amorphous indium gallium oxide with an atomic In:Ga ratio of 2:1, In atom (bonded to 5 O; 3.40 Å from the defect) at an O vacancy holding one H (charge +1; as H on metal; the missing O was bonded to 2 In and 1 Ga; nearest metals Ga at 2.0 Å, In at 2.1 Å, In at 2.2 Å, In at 3.4 Å and In at 3.6 Å) / LAK on r²SCAN geometries (remark: such values missed their lab check, which had only other elements; a learned potential made the glass; includes a lasting rearrangement of the glass) / QCC C_Q for In-115: 279 MHz